When KLi₃Fe(C₂O₄)₃ (space group R-3c, #167) is calculated with r2SCAN+U, the calculated bandgap energy is 2.1 eV. Measurements on AgGaSe2 (I-42d) find a band gap of 1.83 eV (direct). When chalcopyrite AgGaSe2 (space group I-42d) is calculated with DD-RSH-CAM with spin-orbit coupling, the calculated bandgap energy is 1.8 eV.